{"compound": "Cu2HgSiSe3S", "space_group": "No. 8", "system": "Va_{Se} defect, 2a position with (x, y, z) = (0.64, 0, 0.21)", "method": "DFT-HSE06", "trap level Et − Ev (2+/0) [eV]": 0.17, "trap depth Ec − Et (2+/0) [eV]": 0.91, "trap level Et − Ev (0/-) [eV]": 0.97, "trap depth Ec − Et (0/-) [eV]": 0.11}
{"compound": "CdIn4As4Se", "space_group": "No. 160", "system": "Cr_{In} defect, 3a position with (x, y, z) = (0, 0, 0.4)", "method": "DFT-HSE06", "trap level Et − Ev (+/0) [eV]": 0.04, "trap depth Ec − Et (+/0) [eV]": 0.40}
{"compound": "orthorhombic lanthanum orthotantalate", "system": "Ta_{La} defect", "method": "DFT-HSE06", "remark": "The perfect crystal gains by a distortion that a defect or a carrier set off in another calculation, so it is probably unstable at 0 K, and these numbers are for the undistorted form", "trap level Et − Ev (2+/+) [eV]": 4.51, "trap depth Ec − Et (2+/+) [eV]": 0.45, "trap level Et − Ev (+/-) [eV]": 4.62, "trap depth Ec − Et (+/-) [eV]": 0.35}
{"compound": "Bi2GeSe4", "space_group": "No. 166", "system": "Va_{Bi} defect", "method": "DFT-HSE06", "remark": "further charges may be stable", "trap level Et − Ev (3+/3-) [eV]": 0.13, "trap depth Ec − Et (3+/3-) [eV]": 0.72}
{"compound": "strontium magnesium silicide SrMgSi", "space_group": "No. 62", "system": "Si_{i} defect", "method": "DFT-HSE06", "remark": "further charges may be stable", "trap level Et − Ev (2+/0) [eV]": 0.13, "trap depth Ec − Et (2+/0) [eV]": 0.22}
{"compound": "LaCuSe2", "space_group": "P21/c", "system": "Se vacancy, site 4e at 0.41 0.11 0.72", "method": "DFT-HSE06", "remark": "further charges may be stable", "trap level Et − Ev (2+/0) [eV]": 0.98, "trap depth Ec − Et (2+/0) [eV]": 0.74}
{"compound": "alpha-V2O5", "space_group": "Pmmn", "system": "Si on V's site", "method": "r2SCAN+rVV10 with HSE06 band edges", "trap level Et − Ev (2+/+) [eV]": 1.23, "trap depth Ec − Et (2+/+) [eV]": 2.03}
{"compound": "intermetallic SrCaSn", "space_group": "No. 62", "system": "H_{i} defect", "method": "DFT-HSE06", "remark": "further charges may be stable", "trap level Et − Ev (+/-) [eV]": 0.09, "trap depth Ec − Et (+/-) [eV]": 0.58}
{"compound": "Sr2InNbO6", "space_group": "P21/c", "system": "Nb vacancy", "method": "DFT-HSE06", "trap level Et − Ev (3+/2+) [eV]": 1.00, "trap depth Ec − Et (3+/2+) [eV]": 4.28}
{"compound": "barium platinum oxide Ba5Pt2O9", "space_group": "No. 150", "system": "Ba_{i} defect", "method": "r2SCAN with HSE06 band edges", "remark": "further charges may be stable", "trap level Et − Ev (2+/0) [eV]": 1.89, "trap depth Ec − Et (2+/0) [eV]": 1.78}
{"compound": "amorphous Si3N4", "system": "Ru on Si's site, mean over sites", "method": "DFT-HSE06", "remark": "this method failed its lab check in oxides; a learned potential made the glass; the carrier often lies away from the defect", "trap level Et − Ev (2+/+) [eV]": 0.19, "trap depth Ec − Et (2+/+) [eV]": 4.02}
{"compound": "Mg4ZnO5", "space_group": "C2/m", "system": "interstitial Mg", "method": "DFT-HSE06", "remark": "further charges may be stable", "trap level Et − Ev (2+/+) [eV]": 3.78, "trap depth Ec − Et (2+/+) [eV]": 1.61, "trap level Et − Ev (+/0) [eV]": 4.35, "trap depth Ec − Et (+/0) [eV]": 1.05}